Relaxed structures from a DFT study of Mn on Zn's site in Zn4SeS3 (P-43m)

They can include metastable forms and reference structures, such as a clean host or a free molecule. Learned potentials proposed many of the starting structures, and made any amorphous part.

A periodic cell (MnS18Se6Zn23, charge +3, atomic moments summing to 2.2 μB), relaxed in r2SCAN:
48
Lattice="-5.4591 -5.4591 5.4591 -5.4591 5.4591 5.4591 -5.4591 0 -10.9182" pbc="T T T"
Zn -6.9 -1.421 -9.465
Zn -6.906 1.348 -6.825
Se -10.904 -0.003 -5.455
Se -5.46 -0.01 -5.456
S -8.188 2.736 -5.469
Se -10.87 -5.403 -5.405
S -8.205 -2.773 -5.435
Zn -9.506 1.395 -4.06
Mn -9.486 -4.031 -4.026
Zn -6.841 -1.387 -3.994
S -10.909 -2.767 -2.771
S -8.186 0.002 -2.725
S -2.719 -0.001 -2.712
S -10.916 2.732 -2.734
Zn -12.274 1.343 -1.453
Zn -6.824 -3.993 -1.391
Zn -14.927 -1.417 -1.44
Zn -9.454 -1.405 -1.384
Zn -4.061 -1.38 -1.385
Zn -6.843 1.413 -1.381
Zn -9.547 4.006 -1.361
S -8.194 -2.753 0.01
Se -10.91 -0.021 -0.015
Se -5.47 -0.003 0.014
S -8.172 2.744 0
Zn -9.525 -4.057 1.435
Zn -12.274 -1.454 1.368
Zn -6.87 -1.4 1.409
Zn -9.487 1.393 1.385
Zn -4.087 1.411 1.404
Zn -6.856 4.086 1.402
S -5.46 -2.753 2.718
S -10.919 -2.722 2.744
S -13.666 0.016 2.694
S -8.179 0.007 2.725
S -2.748 -0.006 2.737
S -10.889 2.727 2.718
S -5.466 2.756 2.751
Zn -6.9 -4.014 4.029
Zn -9.504 -1.374 4.041
Zn -4.12 -1.4 4.022
Zn -6.867 1.411 4.05
Se -10.929 0.006 5.432
S -8.21 -2.741 5.458
S -8.162 2.752 5.457
Zn -6.909 -1.374 6.789
Zn -9.527 1.417 6.82
S -8.19 0.005 8.166

A periodic cell (MnS18Se6Zn23, charge +1, atomic moments summing to 3.8 μB), relaxed in r2SCAN:
48
Lattice="-5.4591 -5.4591 5.4591 -5.4591 5.4591 5.4591 -5.4591 0 -10.9182" pbc="T T T"
Zn -6.876 -1.389 -9.472
Zn -6.911 1.367 -6.811
Se -10.914 -5.406 -5.456
S -8.17 -2.753 -5.525
Se -5.464 -0.018 -5.457
S -8.192 2.741 -5.443
Zn -9.512 1.387 -4.064
Mn -9.491 -4 -4.038
Zn -6.844 -1.412 -4.036
S -10.979 -2.754 -2.717
S -8.192 -0.02 -2.737
S -2.719 -0.006 -2.722
S -10.892 2.745 -2.747
S -5.457 2.715 -2.726
Zn -12.264 1.376 -1.461
Zn -6.816 -4.053 -1.371
Zn -14.932 -1.39 -1.406
Zn -9.496 -1.409 -1.39
Zn -4.063 -1.394 -1.394
Zn -6.863 1.396 -1.395
Zn -9.508 4.048 -1.379
S -8.19 -2.748 -0.004
Se -10.912 -0.009 -0.018
Se -5.464 0.001 0.002
S -8.181 2.726 0.008
Zn -9.519 -4.068 1.407
Zn -12.283 -1.414 1.396
Zn -6.87 -1.392 1.391
Zn -9.5 1.383 1.398
Zn -4.088 1.413 1.403
Zn -6.849 4.063 1.397
S -5.47 -2.731 2.709
S -13.621 -0.012 2.742
S -8.177 0.001 2.738
S -2.752 0.007 2.737
S -10.903 2.716 2.725
S -5.455 2.759 2.761
Zn -6.899 -4.01 4.027
Zn -9.525 -1.392 4.046
Zn -4.102 -1.395 4.029
Zn -6.857 1.403 4.065
S -8.216 -2.733 5.452
Se -10.896 -0.003 5.47
Se -5.46 -0.01 5.462
S -8.162 2.76 5.463
Zn -6.898 -1.399 6.819
Zn -9.511 1.417 6.848
S -8.18 0.003 8.172

A periodic cell (MnS18Se6Zn23, charge -1, atomic moments summing to 3.9 μB), relaxed in r2SCAN with forces of up to 0.14 eV/Å left:
48
Lattice="-5.4591 -5.4591 5.4591 -5.4591 5.4591 5.4591 -5.4591 0 -10.9182" pbc="T T T"
Zn -6.845 1.362 -6.884
S -8.121 -2.687 -5.535
Se -5.419 -0.012 -5.478
S -8.19 2.673 -5.504
Se -10.846 -5.41 -5.4
Zn -6.837 -1.409 -4.065
Zn -9.506 1.381 -4.068
Zn -12.271 4.07 -4.097
Mn -9.218 -3.936 -3.785
S -10.977 -2.687 -2.704
S -8.17 0.005 -2.733
S -2.683 -0.019 -2.726
S -10.937 2.671 -2.748
S -5.415 2.676 -2.721
Zn -7.269 -3.753 -1.827
Zn -9.498 -1.424 -1.414
Zn -4.016 -1.404 -1.394
Zn -12.33 1.353 -1.423
Zn -6.847 1.393 -1.397
Zn -9.538 3.934 -1.368
Se -10.914 -0.017 -0.001
Se -5.446 -0.021 0.004
S -8.162 2.681 0.036
S -8.2 -2.695 0.063
Zn -12.258 -1.523 1.347
Zn -6.795 4.103 1.34
Zn -9.476 -4.092 1.414
Zn -6.831 -1.417 1.436
Zn -9.498 1.356 1.414
Zn -4.054 1.403 1.395
S -5.434 -2.759 2.73
S -2.721 -0.014 2.697
S -5.454 2.737 2.718
S -10.836 2.761 2.695
S -13.598 -0.292 2.75
S -8.175 -0.026 2.753
Zn -4.048 -1.406 4.033
Zn -6.856 1.409 4.049
Zn -6.818 -4.096 4.088
Zn -9.572 -1.367 4.106
Zn -4.085 4.075 4.084
Se -11.026 0.097 5.332
S -8.197 -2.736 5.441
Se -5.457 -0.013 5.441
S -8.168 2.719 5.468
Zn -6.884 -1.401 6.845
Zn -9.573 1.341 6.786
S -8.225 -0.012 8.16

A periodic cell (MnS18Se6Zn23, charge -3, atomic moments summing to 2 μB), relaxed in r2SCAN with forces of up to 0.20 eV/Å left:
48
Lattice="-5.4591 -5.4591 5.4591 -5.4591 5.4591 5.4591 -5.4591 0 -10.9182" pbc="T T T"
Zn -6.781 -1.352 -9.506
Zn -6.929 1.353 -6.859
Zn -9.47 -1.495 -6.784
Se -5.366 0.044 -5.515
S -8.227 2.694 -5.47
S -8.131 -2.738 -5.405
Se -10.922 -0.035 -5.429
Se -10.79 -5.333 -5.296
Zn -6.782 -1.361 -4.139
Zn -9.531 1.417 -4.03
Mn -9.307 -3.843 -3.728
S -11.186 -2.78 -2.771
S -8.11 0.077 -2.788
S -2.674 -0.026 -2.678
S -10.963 2.68 -2.698
S -5.408 2.689 -2.735
Zn -7.415 -3.666 -2.059
Zn -9.143 -1.943 -2.063
Zn -4.032 -1.429 -1.386
Zn -6.832 1.414 -1.401
Zn -9.479 3.982 -1.416
Zn -15.015 -1.342 -1.318
Zn -12.318 1.345 -1.287
Se -10.797 -0.125 -0.13
Se -5.444 -0.016 0.024
S -8.155 2.684 0.042
S -8.123 -2.7 0.126
Zn -12.225 -1.427 1.308
Zn -9.561 1.311 1.347
Zn -6.801 4.104 1.348
Zn -9.418 -4.049 1.406
Zn -4.061 1.404 1.432
Zn -6.855 -1.406 1.477
S -13.628 -0.262 2.66
S -2.784 -0.066 2.733
S -10.819 2.759 2.672
S -5.456 -2.75 2.787
S -8.183 0.016 2.783
S -5.462 2.754 2.761
Zn -9.598 -1.356 4.097
Zn -6.845 1.399 4.099
Zn -6.813 -4.101 4.16
S -8.252 -2.73 5.439
Se -11.01 0.101 5.368
S -8.156 2.743 5.503
Zn -9.59 1.366 6.833
Zn -6.96 -1.383 6.878
S -8.258 0.029 8.208

A periodic cell (MnS18Se6Zn23, charge -2, atomic moments summing to 3.1 μB), relaxed in r2SCAN:
48
Lattice="-5.4591 -5.4591 5.4591 -5.4591 5.4591 5.4591 -5.4591 0 -10.9182" pbc="T T T"
Zn -9.473 -1.454 -6.851
Zn -6.873 1.369 -6.863
Zn -9.552 4.087 -6.813
S -8.117 -2.724 -5.491
Se -10.908 -0.027 -5.464
Se -5.393 0.006 -5.5
S -8.197 2.695 -5.48
Se -10.832 -5.39 -5.363
Zn -6.804 -1.413 -4.108
Zn -9.508 1.391 -4.058
Zn -12.259 4.071 -4.079
Mn -9.297 -3.887 -3.77
S -8.146 0.011 -2.759
S -11.084 -2.697 -2.74
S -2.677 -0.04 -2.697
S -10.934 2.672 -2.728
S -5.411 2.677 -2.724
Zn -7.496 -3.547 -2.052
Zn -9.398 -1.633 -1.575
Zn -4.029 -1.425 -1.384
Zn -12.289 1.338 -1.358
Zn -6.848 1.4 -1.399
Zn -9.481 3.971 -1.404
Se -10.823 -0.099 -0.071
Se -5.45 -0.021 0.013
S -8.158 2.675 0.049
S -8.147 -2.727 0.123
Zn -6.779 4.1 1.342
Zn -9.456 -4.099 1.426
Zn -12.246 -1.455 1.354
Zn -9.529 1.333 1.394
Zn -4.048 1.396 1.4
Zn -6.837 -1.406 1.467
S -5.438 -2.76 2.749
S -13.613 -0.227 2.707
S -2.729 -0.026 2.711
S -10.834 2.749 2.7
S -5.447 2.73 2.73
S -8.174 -0.005 2.772
Zn -6.812 -4.108 4.107
Zn -9.582 -1.361 4.108
Zn -6.84 1.403 4.068
S -8.215 -2.743 5.428
Se -11.007 0.089 5.357
S -8.162 2.717 5.482
Zn -6.937 -1.379 6.84
Zn -9.575 1.334 6.806
S -8.228 0.01 8.198

A periodic cell (MnS18Se6Zn23, atomic moments summing to 4.5 μB), relaxed in r2SCAN with forces of up to 0.14 eV/Å left:
48
Lattice="-5.4591 -5.4591 5.4591 -5.4591 5.4591 5.4591 -5.4591 0 -10.9182" pbc="T T T"
Zn -6.875 1.395 -6.852
S -8.147 -2.679 -5.51
Se -5.444 0.011 -5.469
S -8.19 2.728 -5.457
Zn -6.835 -1.382 -4.068
Zn -9.512 1.395 -4.061
Mn -9.49 -4.033 -4.037
S -10.966 -2.685 -2.69
S -5.459 -2.729 -2.731
S -8.186 -0.007 -2.731
S -2.729 -0.012 -2.735
S -10.908 2.728 -2.74
S -5.448 2.715 -2.728
Zn -6.844 -4.057 -1.387
Zn -9.526 -1.383 -1.382
Zn -4.061 -1.403 -1.398
Zn -12.305 1.406 -1.416
Zn -6.861 1.398 -1.401
Zn -9.519 4.037 -1.386
S -8.187 -2.727 -0.002
Se -10.924 0.013 0.01
Se -5.46 -0.001 -0.002
S -8.184 2.719 0.008
Zn -9.506 -4.061 1.4
Zn -12.298 -1.421 1.396
Zn -6.857 -1.401 1.399
Zn -9.514 1.4 1.408
Zn -4.06 1.402 1.395
Zn -6.853 4.054 1.398
S -5.46 -2.727 2.731
S -8.188 -0.006 2.731
S -2.722 0.004 2.71
S -5.46 2.72 2.725
S -13.603 -0.051 2.771
Zn -6.873 -4.056 4.049
Zn -4.06 -1.375 4.037
Zn -9.519 -1.404 4.059
Zn -6.862 1.4 4.059
Zn -4.065 4.047 4.055
Se -5.486 5.439 5.428
S -8.19 -2.728 5.459
Se -10.908 -0.003 5.465
Se -5.461 0.002 5.458
S -8.195 2.723 5.457
Zn -6.881 -1.38 6.86
Zn -9.52 1.403 6.865
Zn -6.859 4.047 6.851
S -8.199 0.007 8.199

A periodic cell (MnS18Se6Zn23, charge +2, atomic moments summing to 3 μB), relaxed in r2SCAN with forces of up to 0.14 eV/Å left:
48
Lattice="-5.4591 -5.4591 5.4591 -5.4591 5.4591 5.4591 -5.4591 0 -10.9182" pbc="T T T"
Zn -6.898 -1.408 -9.457
Zn -6.939 1.347 -6.795
S -8.161 -2.798 -5.464
Se -5.465 -0.006 -5.455
Se -10.878 -5.401 -5.402
Se -10.925 -0.016 -5.441
S -8.203 2.741 -5.45
Zn -9.508 1.381 -4.061
Mn -9.493 -3.989 -4.024
Zn -6.81 -1.403 -4.005
S -10.899 2.738 -2.751
S -10.957 -2.793 -2.728
S -8.182 -0.021 -2.742
S -2.709 -0.006 -2.712
S -5.47 2.732 -2.736
Zn -12.254 1.355 -1.472
Zn -6.795 -3.992 -1.375
Zn -14.932 -1.398 -1.42
Zn -9.468 -1.405 -1.391
Zn -4.056 -1.38 -1.379
Zn -6.858 1.401 -1.4
Zn -9.549 4.045 -1.378
S -8.194 -2.752 -0.001
Se -10.892 -0.009 -0.033
Se -5.473 0.003 0.006
S -8.177 2.754 -0.023
Zn -12.261 -1.425 1.346
Zn -9.516 -4.064 1.424
Zn -6.865 -1.401 1.397
Zn -9.473 1.39 1.378
Zn -4.097 1.4 1.42
Zn -6.85 4.069 1.395
S -5.464 -2.753 2.724
S -13.649 0.041 2.678
S -8.174 -0.003 2.729
S -10.867 2.723 2.718
S -2.761 -0.015 2.756
S -5.462 2.761 2.762
Zn -6.912 -4.001 4.035
Zn -9.519 -1.393 4.037
Zn -4.132 -1.401 4.043
Zn -6.865 1.403 4.058
Se -10.92 -0.004 5.437
S -8.222 -2.741 5.467
S -8.159 2.757 5.465
Zn -6.923 -1.387 6.812
Zn -9.523 1.417 6.823
S -8.195 0.011 8.169

A periodic cell (MnS18Se6Zn23, charge -1, atomic moments summing to 3.9 μB), relaxed in r2SCAN with forces of up to 0.16 eV/Å left:
48
Lattice="-5.4591 -5.4591 5.4591 -5.4591 5.4591 5.4591 -5.4591 0 -10.9182" pbc="T T T"
Zn -6.895 1.365 -6.855
S -8.107 -2.704 -5.548
Se -5.437 -0.006 -5.476
S -8.211 2.704 -5.484
Se -10.851 -5.395 -5.393
Zn -6.853 -1.424 -4.062
Zn -9.517 1.401 -4.059
Zn -12.27 4.085 -4.096
Mn -9.261 -3.828 -3.756
S -8.153 0.031 -2.759
S -11.08 -2.697 -2.722
S -2.703 -0.03 -2.722
S -10.93 2.702 -2.741
S -5.431 2.7 -2.736
Zn -7.05 -3.93 -1.585
Zn -9.374 -1.596 -1.576
Zn -4.04 -1.422 -1.405
Zn -12.288 1.332 -1.416
Zn -6.853 1.41 -1.403
Zn -9.525 3.997 -1.392
Se -10.836 -0.084 -0.086
Se -5.458 -0.02 -0.005
S -8.175 2.705 0.017
S -8.169 -2.731 0.094
Zn -12.253 -1.458 1.322
Zn -9.495 -4.095 1.418
Zn -9.528 1.345 1.362
Zn -4.063 1.4 1.394
Zn -6.826 4.077 1.362
Zn -6.838 -1.405 1.451
S -5.451 -2.756 2.745
S -13.582 -0.193 2.737
S -8.189 -0.005 2.742
S -2.739 -0.017 2.701
S -10.862 2.726 2.692
S -5.457 2.736 2.723
Zn -4.047 -1.414 4.04
Zn -6.831 -4.109 4.096
Zn -9.556 -1.384 4.07
Zn -6.857 1.406 4.052
Zn -4.102 4.091 4.09
S -8.216 -2.739 5.431
Se -5.455 -0.011 5.446
Se -10.987 0.064 5.377
S -8.17 2.728 5.465
Zn -6.926 -1.375 6.822
Zn -9.556 1.386 6.816
S -8.236 0.007 8.165

A periodic cell (MnS18Se6Zn23, charge -1, atomic moments summing to 3.7 μB), relaxed in r2SCAN with forces of up to 0.17 eV/Å left:
48
Lattice="-5.4591 -5.4591 5.4591 -5.4591 5.4591 5.4591 -5.4591 0 -10.9182" pbc="T T T"
Zn -9.49 -1.403 -6.868
Zn -6.863 1.418 -6.871
Se -10.909 -5.452 -5.456
S -8.163 -2.707 -5.487
Se -5.443 0.011 -5.475
S -8.194 2.724 -5.454
Zn -6.858 -1.398 -4.099
Zn -9.517 1.396 -4.061
Mn -9.479 -4.011 -4.011
Zn -12.329 -1.401 -4.029
S -10.948 -2.702 -2.704
S -5.464 -2.725 -2.729
S -8.182 -0.002 -2.731
S -2.722 -0.012 -2.734
S -10.909 2.727 -2.74
S -5.448 2.714 -2.733
Zn -6.864 -4.066 -1.398
Zn -9.551 -1.393 -1.406
Zn -4.056 -1.408 -1.405
Zn -12.328 1.424 -1.41
Zn -6.861 1.396 -1.403
Zn -9.499 4.056 -1.411
S -8.191 -2.721 -0.001
Se -10.928 0.013 0.009
Se -5.455 -0.004 -0.004
S -8.185 2.716 0.009
Zn -9.506 -4.068 1.393
Zn -12.324 -1.404 1.411
Zn -6.858 -1.405 1.399
Zn -9.528 1.402 1.404
Zn -4.051 1.4 1.398
Zn -6.85 4.049 1.396
S -5.468 -2.73 2.728
S -8.194 -0.006 2.727
S -2.724 0.007 2.712
S -5.463 2.714 2.722
S -13.607 -0.033 2.765
Zn -6.846 -4.081 4.075
Zn -9.521 -1.409 4.061
Zn -6.858 1.392 4.061
Zn -4.087 4.069 4.074
S -8.192 -2.731 5.453
Se -10.909 -0.002 5.466
Se -5.46 -0.008 5.458
S -8.192 2.721 5.45
Zn -6.841 4.073 6.829
Zn -9.517 1.41 6.868
S -8.206 0.012 8.193

A periodic cell (MnS36Se12Zn47, charge +1, atomic moments summing to 3.7 μB), relaxed in r2SCAN:
96
Lattice="5.4591 10.9182 5.4591 5.4591 5.4591 -10.9182 -5.4591 10.9182 -5.4591" pbc="T T T"
Zn 1.385 14.948 -12.305
Se -0.005 10.926 -10.919
S 2.731 13.639 -10.92
Se 0.001 16.381 -10.922
S 2.733 19.107 -10.921
Zn 4.038 9.523 -9.533
Zn 1.403 12.312 -9.519
Zn -1.407 14.97 -9.532
Zn 4.06 14.971 -9.527
Zn 1.408 17.775 -9.513
Zn 4.058 20.439 -9.525
S 5.438 8.218 -8.172
S 2.724 10.92 -8.186
S -0.003 13.649 -8.202
S 5.457 13.646 -8.192
S 2.731 16.372 -8.192
S 5.457 19.108 -8.196
S 2.726 21.835 -8.191
S 5.451 24.568 -8.201
Zn 4.037 6.845 -6.859
Zn 1.39 9.511 -6.869
Zn -1.392 12.304 -6.883
Zn 4.062 12.314 -6.86
Zn 1.393 14.972 -6.869
Zn 6.848 14.975 -6.865
Zn 4.058 17.777 -6.866
Zn 1.39 20.432 -6.868
Zn 6.844 20.437 -6.867
Zn 4.053 23.232 -6.871
Zn 6.871 9.539 -6.846
Se 0.004 5.465 -5.467
S 2.721 8.187 -5.466
Se 0 10.922 -5.46
S 2.723 13.646 -5.466
S 8.183 13.65 -5.465
S -2.707 13.677 -5.484
Se 0.015 16.386 -5.461
Se 5.456 16.382 -5.46
S 2.726 19.108 -5.467
S 8.182 19.107 -5.471
Se 5.46 10.927 -5.449
Zn 1.403 6.851 -4.057
Zn -1.384 9.487 -4.077
Zn 4.052 9.511 -4.071
Zn 1.408 12.318 -4.053
Zn 6.869 12.322 -4.052
Zn -1.38 14.995 -4.05
Zn 4.053 14.972 -4.072
Zn 9.508 14.968 -4.076
Zn 1.411 17.782 -4.053
Zn 6.857 17.779 -4.064
Zn 4.052 20.433 -4.072
Mn -4.026 12.33 -4.03
S 2.736 5.46 -2.737
S 0.005 8.181 -2.729
S 5.456 8.186 -2.739
S -2.695 10.875 -2.698
S 2.731 10.914 -2.732
S 5.457 13.649 -2.737
S 0.004 13.65 -2.725
S -2.714 16.391 -2.72
S 2.731 16.377 -2.735
S 8.188 16.375 -2.744
S -0.002 19.109 -2.738
S 5.452 19.11 -2.736
S 2.72 21.835 -2.732
Zn 1.388 4.063 -1.422
Zn -1.401 6.849 -1.408
Zn 4.064 6.854 -1.401
Zn 1.4 9.513 -1.401
Zn -1.375 12.313 -1.379
Zn 4.058 12.317 -1.406
Zn 1.401 14.986 -1.398
Zn 6.85 14.974 -1.41
Zn -1.382 17.786 -1.386
Zn 4.054 17.773 -1.41
Zn 1.388 20.427 -1.412
Se -0.003 0.009 -0.006
Se 0.002 5.464 0.001
S 2.731 8.185 -0.004
Se 0.018 10.913 0.014
Se 5.463 10.923 -0.005
S 2.727 13.648 -0.005
S 8.186 13.649 -0.011
Se 0.01 16.383 0.009
S 2.721 19.107 -0.011
Zn 1.409 6.86 1.406
Zn 4.058 9.517 1.386
Zn 1.414 12.319 1.411
Zn 6.859 12.319 1.396
Zn 4.055 14.977 1.382
Zn 1.411 17.776 1.409
S 2.731 10.909 2.728
S 5.452 13.648 2.72
S 2.731 16.371 2.728
Zn 4.049 12.315 4.046

A periodic cell (MnS36Se12Zn47, atomic moments summing to 4.5 μB), relaxed in r2SCAN with forces of up to 0.13 eV/Å left:
96
Lattice="5.4591 10.9182 5.4591 5.4591 5.4591 -10.9182 -5.4591 10.9182 -5.4591" pbc="T T T"
Zn 1.396 14.959 -12.307
S 2.728 8.194 -10.924
Se 0.005 10.928 -10.917
S 2.733 13.64 -10.912
Se 0.004 16.385 -10.924
S 2.729 19.105 -10.923
Zn 4.046 9.528 -9.517
Zn 1.408 12.318 -9.512
Zn -1.401 14.983 -9.53
Zn 4.063 14.98 -9.524
Zn 1.406 17.778 -9.513
Zn 4.056 20.442 -9.527
S -2.727 10.917 -8.184
S 2.727 10.925 -8.182
S 5.456 13.649 -8.19
S 0.01 13.661 -8.206
S 2.74 16.38 -8.189
S 5.456 19.114 -8.195
S 2.735 21.837 -8.185
S 5.453 24.574 -8.197
S 5.418 8.219 -8.15
Zn 1.389 9.526 -6.863
Zn -1.38 12.323 -6.882
Zn 4.059 12.325 -6.854
Zn 1.398 14.99 -6.865
Zn 6.853 14.981 -6.863
Zn 4.064 17.783 -6.859
Zn 1.395 20.443 -6.862
Zn 6.853 20.441 -6.865
Zn 4.061 23.241 -6.86
Zn 4.034 6.86 -6.844
Zn 6.858 9.534 -6.847
Se 0.003 5.467 -5.457
S 2.711 8.199 -5.454
Se -0.003 10.926 -5.454
S 8.174 13.639 -5.467
S -2.688 13.679 -5.499
S 2.723 13.656 -5.462
Se 0.014 16.395 -5.454
Se 5.464 16.385 -5.456
S 2.732 19.116 -5.465
Se 5.465 10.935 -5.448
Zn 1.407 6.858 -4.054
Zn -1.386 9.5 -4.064
Zn 4.054 9.527 -4.067
Zn 1.408 12.319 -4.053
Zn -1.383 14.994 -4.061
Zn 4.057 14.983 -4.066
Zn 9.506 14.972 -4.08
Zn 1.418 17.782 -4.055
Zn 6.869 17.78 -4.054
Zn 4.059 20.444 -4.067
Mn -4.032 12.339 -4.032
Zn 6.864 12.322 -4.043
S -0.002 2.738 -2.731
S -2.723 5.461 -2.725
S 2.739 5.467 -2.734
S 0.009 8.181 -2.728
S 5.457 8.198 -2.739
S -2.693 10.875 -2.694
S 2.732 10.918 -2.723
S -0.002 13.647 -2.731
S 5.453 13.654 -2.73
S -2.726 16.378 -2.727
S 2.735 16.378 -2.726
S 8.193 16.372 -2.731
S -0.004 19.1 -2.744
S 5.456 19.111 -2.736
Zn 1.407 4.071 -1.413
Zn -1.392 6.857 -1.395
Zn 4.067 6.866 -1.402
Zn 1.397 9.521 -1.398
Zn -1.381 12.312 -1.383
Zn 4.061 12.32 -1.397
Zn 1.394 14.983 -1.404
Zn 6.851 14.982 -1.404
Zn -1.398 17.779 -1.401
Zn 4.061 17.782 -1.4
Zn 1.386 20.434 -1.413
Se 0.008 5.455 0.005
S 2.73 8.189 -0.003
Se 0.019 10.924 0.017
Se 5.464 10.926 0.005
S 2.725 13.653 -0.006
S 8.184 13.652 -0.005
Se 0.006 16.386 0.004
S 2.724 19.113 -0.007
Zn 1.407 6.861 1.406
Zn 4.058 9.522 1.393
Zn 1.411 12.326 1.41
Zn 6.867 12.323 1.41
Zn 4.055 14.981 1.392
Zn 1.409 17.783 1.408
S 2.727 10.916 2.726
Zn 4.05 12.32 4.048
Se 5.448 10.914 5.447

A periodic cell (MnS18Se6Zn23, charge +2, net moment 3 μB), relaxed in HSE06 with forces of up to 0.12 eV/Å left:
48
Lattice="-5.4591 -5.4591 5.4591 -5.4591 5.4591 5.4591 -5.4591 0 -10.9182" pbc="T T T"
Zn -6.895 -1.414 -9.46
Zn -6.937 1.356 -6.798
S -8.144 -2.783 -5.484
Se -5.464 -0.011 -5.466
Se -10.887 -5.407 -5.407
Se -10.912 -0.02 -5.444
S -8.205 2.739 -5.442
Zn -9.514 1.383 -4.058
Mn -9.49 -3.959 -4.014
Zn -6.821 -1.4 -4.008
S -10.981 -2.771 -2.722
S -8.188 -0.019 -2.739
S -2.704 0.002 -2.707
S -10.896 2.743 -2.745
S -5.458 2.722 -2.737
Zn -12.253 1.356 -1.472
Zn -6.814 -3.999 -1.382
Zn -14.932 -1.401 -1.413
Zn -9.473 -1.411 -1.392
Zn -4.051 -1.384 -1.385
Zn -6.853 1.395 -1.405
Zn -9.536 4.042 -1.382
S -8.192 -2.75 0.004
Se -10.897 -0.011 -0.027
Se -5.465 0.001 0
S -8.174 2.743 -0.022
Zn -9.512 -4.071 1.42
Zn -12.261 -1.434 1.357
Zn -6.866 -1.389 1.395
Zn -9.483 1.395 1.384
Zn -4.101 1.398 1.419
Zn -6.858 4.066 1.399
S -5.462 -2.747 2.712
S -13.641 0.018 2.679
S -8.182 0.003 2.732
S -2.753 -0.014 2.749
S -10.881 2.726 2.724
S -5.463 2.762 2.763
Zn -6.906 -3.988 4.036
Zn -9.522 -1.394 4.038
Zn -4.122 -1.405 4.037
Zn -6.857 1.397 4.063
Se -10.926 0 5.441
S -8.229 -2.742 5.469
S -8.16 2.752 5.462
Zn -6.921 -1.384 6.806
Zn -9.515 1.413 6.829
S -8.195 0.004 8.175

A periodic cell (MnS18Se6Zn23, charge +1, net moment 4 μB), relaxed in HSE06:
48
Lattice="-5.4591 -5.4591 5.4591 -5.4591 5.4591 5.4591 -5.4591 0 -10.9182" pbc="T T T"
Zn -6.869 -1.392 -9.465
Zn -6.908 1.375 -6.81
Se -10.908 -5.404 -5.454
S -8.18 -2.749 -5.534
Se -10.917 -0.007 -5.455
Se -5.465 -0.016 -5.463
S -8.199 2.737 -5.437
Zn -9.517 1.383 -4.059
Mn -9.47 -4.001 -4.021
Zn -6.847 -1.417 -4.046
S -10.985 -2.757 -2.729
S -8.192 -0.028 -2.741
S -2.72 -0.001 -2.721
S -10.892 2.742 -2.739
S -5.453 2.72 -2.731
Zn -6.836 -4.053 -1.379
Zn -14.922 -1.392 -1.41
Zn -9.499 -1.418 -1.397
Zn -4.061 -1.394 -1.394
Zn -12.261 1.376 -1.447
Zn -6.858 1.391 -1.408
Zn -9.507 4.042 -1.372
S -8.197 -2.747 0.001
Se -10.906 -0.019 -0.009
Se -5.466 -0.001 0
S -8.168 2.721 0.004
Zn -9.526 -4.071 1.405
Zn -12.289 -1.416 1.4
Zn -6.872 -1.392 1.391
Zn -9.506 1.396 1.393
Zn -4.088 1.412 1.402
Zn -6.852 4.062 1.402
S -5.462 -2.728 2.709
S -13.629 -0.031 2.744
S -8.188 0.006 2.729
S -2.743 0.015 2.732
S -10.911 2.72 2.732
S -5.455 2.757 2.766
Zn -6.896 -4.005 4.024
Zn -9.523 -1.394 4.047
Zn -4.096 -1.384 4.027
Zn -6.857 1.396 4.067
S -8.206 -2.731 5.46
Se -10.91 -0.006 5.461
S -8.156 2.761 5.466
Zn -6.893 -1.386 6.827
Zn -9.515 1.415 6.838
S -8.181 0.018 8.176

A periodic cell (MnS18Se6Zn23, net moment 5 μB), relaxed in HSE06:
48
Lattice="-5.4591 -5.4591 5.4591 -5.4591 5.4591 5.4591 -5.4591 0 -10.9182" pbc="T T T"
Zn -6.874 1.403 -6.849
S -8.149 -2.685 -5.508
Se -5.449 0.007 -5.472
S -8.198 2.73 -5.451
Zn -6.842 -1.382 -4.064
Zn -9.519 1.392 -4.061
Mn -9.493 -4.037 -4.042
S -10.959 -2.688 -2.697
S -5.462 -2.726 -2.726
S -8.187 -0.001 -2.73
S -2.731 -0.001 -2.738
S -10.909 2.734 -2.741
S -5.445 2.715 -2.729
Zn -6.844 -4.065 -1.387
Zn -9.522 -1.384 -1.386
Zn -4.056 -1.399 -1.4
Zn -12.301 1.402 -1.416
Zn -6.855 1.394 -1.4
Zn -9.513 4.039 -1.385
S -8.183 -2.728 -0.006
Se -10.92 0.009 0.011
Se -5.456 -0.006 -0.004
S -8.184 2.712 0.011
Zn -9.509 -4.062 1.39
Zn -12.299 -1.419 1.399
Zn -6.859 -1.394 1.396
Zn -9.519 1.398 1.413
Zn -4.058 1.4 1.385
Zn -6.856 4.055 1.402
S -5.468 -2.725 2.728
S -8.188 -0.003 2.733
S -2.728 0.011 2.718
S -5.455 2.717 2.723
S -13.608 -0.046 2.764
Zn -4.064 -1.381 4.038
Zn -6.863 -4.064 4.055
Zn -9.522 -1.398 4.06
Zn -6.858 1.397 4.061
Zn -4.063 4.053 4.053
Se -5.473 5.439 5.442
S -8.186 -2.726 5.451
Se -10.912 -0.006 5.472
Se -5.459 -0.004 5.456
S -8.195 2.72 5.458
Zn -6.877 -1.381 6.856
Zn -9.526 1.403 6.866
Zn -6.865 4.054 6.852
S -8.196 0.01 8.192
